Calculated properties

Task: estimate the HSE03 result for the (010) surface of RbNa4I5 (space group C2/m) (4.6 Å film).
Answer: calculated E_g (direct) 4.269 eV

Task: estimate the HSE06 result for niobium-site iridium (6-fold site) in Dion–Jacobson layered perovskite CsSr2Nb3O10 (site fraction 1/6) (remark: doubtful: it includes the strain energy of another functional's geometry).
Answer: substitutional energy 7.7 eV

Q: What does HISS give for ScTa5Nb10C8 (space group Pm) (two dopants in close proximity) (remark: doubtful: it includes the strain energy of another functional's geometry)?
A: The defect–defect interaction energy (negative if attractive) is 0.307 eV.

Q: What does r2SCAN give for MnPd2Au3Ni6 (space group Pmm2) (remark: doubtful: it includes the strain energy of another functional's geometry)?
A: The ΔE_mix vs. Pmm2 MnPd5Ni6 and Pmm2 MnAu5Ni6 is -12.34 meV atom⁻¹.

Q: What does BEEF-vdW give for WRu2Ga (space group P4/mmm)?
A: The mean density of states in a window of roughly ±0.4 eV centred on E_F is 0.617 states/eV per atom.

Task: estimate the HSE06 result for AgCuGa2Te2Se2 (space group C2).
Answer: K_0 52 GPa

Q: What does optB88-vdW give for MgY2Rh (space group P4/mmm)?
A: The mean density of states in a window of roughly ±0.4 eV centred on E_F is 0.777 states/eV per atom.

Task: estimate the SG4 result for cubic TiS2.
Answer: polycrystalline longitudinal sound velocity 5.279 km/s, polycrystalline transverse sound velocity 3.075 km/s and Debye temperature derived from elastic moduli 384.9 K
Measurements on TiS2 (P-3m1) find a Debye temperature of 234 K (powder, calorimetric, from T^3 term, counting one atom per formula unit, low-temperature heat capacity).

Q: What does rVV10 give for a neutral vacant sulfur site (site 5 of 7) in Ta2W2S7Te (space group P3m1) (periodic cell with 36 atoms)?
A: The mean density of states in a window of roughly ±0.4 eV centred on E_F is 0.342 states/eV per atom.

Q: What does WC give for a neutral vacant oxygen site (site 1 of 2) in FeZnSn2O6 (space group R3) (pure-element reservoirs, 40-atom supercell) (remark: doubtful: it includes the strain energy of another functional's geometry)?
A: The energy of formation is 4.0 eV.

Task: estimate the mBEEF result for V2Sn (100) (space group I4/mmm) (4.8 Å thick film).
Answer: work function 4.0 eV

Task: estimate the r2SCAN result for a neutral vacant copper site in Cu2ZnSnSeTe3 (space group Cm) (pure-element reservoirs, 32-atom supercell).
Answer: energy of formation 0.4 eV

Q: What does HSE06+D3(BJ) give for sulfur-site tellurium (site 4 of 4) in TaPt3S4Se4 (space group P3m1) (site fraction 1/12)?
A: The mean density of states in a window of roughly ±0.4 eV centred on E_F is 0.159 states/eV per atom.

Q: What does optB88-vdW give for AlBiSe (space group P2_1/m)?
A: The calculated E_gap is 0.6 eV.

Task: estimate the HSE06 result for Tl2Cu2ZrS4 (010) (space group C2/m) (5.6 Å thick film).
Answer: average nearest-neighbor distance ⟨d_NN⟩ 2.444 Å, extent of the slab's atomic coordinates along the surface normal 7.045 Å and shortest nearest-neighbor distance 2.226 Å

Task: estimate the r2SCAN result for beta-PbO2.
Answer: ΔE_f -1.0 eV atom⁻¹
As measured, it has a formation enthalpy of -66.12 kcal/mol (β, 298 K).

Q: What does r2SCAN give for ZrNbNO3 (space group P21)?
A: The atomic volume is 11 Å3/atom.

Task: estimate the LDA result for Hf2Co2In (100) (space group P4/mbm) (10.6 Å thick film).
Answer: work function 3.9 eV

Task: estimate the PBEsol result for germanium-site aluminum (next to 1 Ge, 2 Ir and 1 Rh) in Ca2IrRhGe4 (space group Amm2) (site fraction 1/16).
Answer: mean density of states in a window of roughly ±0.4 eV centred on E_F 0.407 states/eV per atom

Q: What does LDA give for oxygen-site selenium in modified-fluorite RuO2 (site fraction 1/32)?
A: The mean density of states in a window of roughly ±0.4 eV centred on E_F is 0.589 states/eV per atom.

Task: estimate the r2SCAN result for beryllium-site iridium in zinc-blende BeS (site fraction 1/27).
Answer: substitutional energy 4.6 eV

Q: What does SevenNet-0 (machine-learned potential) give for NiCuSn6 (space group R-3)?
A: The atomic volume is 24 Å3/atom.

Q: What does LDA give for a 2D slab of MnCo2Se6 (space group C2/m) (1 monolayer)?
A: The cleavage energy is 0.4 J/m^2.

Task: estimate the HSE12s+SOC result for a sheet of In7GaSe8 (space group Cm) (1 layer).
Answer: calculated E_gap 2.4 eV